Computed values

NiCo3 (Pmmn) was studied in SevenNet-l3i5 (machine-learned potential) (remark: without LO-TO splitting), where its highest-frequency Γ mode without LO–TO splitting equals 283 cm⁻¹.
CoK5SeO2 (P4/mmm) was studied in MACE-MPA-0 (machine-learned potential) (remark: without LO-TO splitting), where its highest-frequency Γ mode without LO–TO splitting equals 658 cm⁻¹.
BaCaPt (P4/nmm) was studied in DFT (PBEsol) (remark: without LO-TO splitting), where its highest-frequency Γ mode without LO–TO splitting equals 234 cm⁻¹.
Within PET-OMAD-S (machine-learned potential), Ag2CuS2 (P21/c) (remark: without LO-TO splitting) is found to have a highest-frequency Γ mode without LO–TO splitting of 310 cm⁻¹.
Within PET-OMat-S (machine-learned potential), Pd6MnMg (I4mm) (remark: without LO-TO splitting) is found to have a highest-frequency Γ mode without LO–TO splitting of 247 cm⁻¹.
Within PET-OMat-S (machine-learned potential), RhCrHf2 (P4/mmm) (remark: without LO-TO splitting) is found to have a highest-frequency Γ mode without LO–TO splitting of 228 cm⁻¹.
Within DFT (PBEsol), Ga6MoNb (P4/mmm) (remark: without LO-TO splitting) is found to have a highest-frequency Γ mode without LO–TO splitting of 254 cm⁻¹.
SiHBr3 (P63) was studied in rVV10 (remark: without LO-TO splitting), where its highest-frequency Γ mode without LO–TO splitting equals 2236 cm⁻¹.
AlGaInSb3 (Cm) (uniaxial [001] strain of +1.5%) was studied in SevenNet-0 (machine-learned potential) (remark: without LO-TO splitting), where its highest-frequency Γ mode without LO–TO splitting equals 281 cm⁻¹.
AlNi4U (F-43m) (+3% isotropic strain within the (001) plane) was studied in DFT (PBEsol) (remark: without LO-TO splitting), where its highest-frequency Γ mode without LO–TO splitting equals 366 cm⁻¹.
Within PET-OMat-S (machine-learned potential), AlB2-type vanadium diboride (P6/mmm) ((0001) biaxial strain, ε∥ = -2.4%, ε⊥ = 0) (remark: without LO-TO splitting) is found to have a highest-frequency Γ mode without LO–TO splitting of 1008 cm⁻¹.
AlGaPAs (Pmm2) (under an applied pressure of 6 GPa) was studied in DFT (PBEsol) (remark: without LO-TO splitting), where its highest-frequency Γ mode without LO–TO splitting equals 463 cm⁻¹.
Within MACE-MPA-0 (machine-learned potential), Ta5Ru (Cmmm) (remark: without LO-TO splitting) is found to have a highest-frequency Γ mode without LO–TO splitting of 170 cm⁻¹.
TaWIrRh5 (Amm2) was studied in DFT (PBEsol) (remark: without LO-TO splitting), where its highest-frequency Γ mode without LO–TO splitting equals 254 cm⁻¹.
Within PET-OMat-S (machine-learned potential), In4Ni (I41/a) (remark: without LO-TO splitting) is found to have a highest-frequency Γ mode without LO–TO splitting of 179 cm⁻¹.
Within r²SCAN+D4, hexalithium uranate (Li6UO6) (R-3m) (+2% isotropic strain within the (0001) plane) (remark: without LO-TO splitting) is found to have a highest-frequency Γ mode without LO–TO splitting of 709 cm⁻¹.
Sn3SeTe2 (P-3m1) (+1% axial strain along [0001] at fixed cross-section) was studied in DFT (PBEsol) (remark: without LO-TO splitting), where its highest-frequency Γ mode without LO–TO splitting equals 141 cm⁻¹.
BiSnY4S2 (P2/m) was studied in PET-OMAD-S (machine-learned potential) (remark: without LO-TO splitting), where its highest-frequency Γ mode without LO–TO splitting equals 264 cm⁻¹.
HgSn3STe3 (R3m) was studied in MACE-MPA-0 (machine-learned potential) (remark: without LO-TO splitting), where its highest-frequency Γ mode without LO–TO splitting equals 153 cm⁻¹.
Mo13Zr3 (Amm2) was studied in DFT (PBEsol) (remark: without LO-TO splitting), where its highest-frequency Γ mode without LO–TO splitting equals 277 cm⁻¹.
Within MACE-MPA-0 (machine-learned potential), FeY6As2 (P-62m) (remark: without LO-TO splitting) is found to have a highest-frequency Γ mode without LO–TO splitting of 160 cm⁻¹.
Within DFT (r2SCAN), AlFe7 (I4/mmm) (remark: doubtful; without LO-TO splitting) is found to have a highest-frequency Γ mode without LO–TO splitting of 365 cm⁻¹.
Within MACE-MPA-0 (machine-learned potential), LiAgGa2Se4 (I-4) (remark: without LO-TO splitting) is found to have a highest-frequency Γ mode without LO–TO splitting of 302 cm⁻¹.
Within DFT (PBEsol), Bi4Au4Ba (I4/m) (remark: without LO-TO splitting) is found to have a highest-frequency Γ mode without LO–TO splitting of 145 cm⁻¹.